First-principles data

F-decorated V_As near the interface between Al$_{2}$O$_{3}$ and cation-terminated In$_{0.5}$Ga$_{0.5}$As(001), 4.9 Å below interface 1 on the In$_{0.5}$Ga$_{0.5}$As side, top Al$_{2}$O$_{3}$/cation-terminated In$_{0.5}$Ga$_{0.5}$As(001) interface
functional: HISS
remark: one site in one model; shallow levels aren't counted; includes a wider rearrangement of the stack
most stable defect charge state with the Fermi energy at the valence-band maximum of In$_{0.5}$Ga$_{0.5}$As: 2 e
lowest-energy charge state with the Fermi level at the In$_{0.5}$Ga$_{0.5}$As CBM: 0.00 e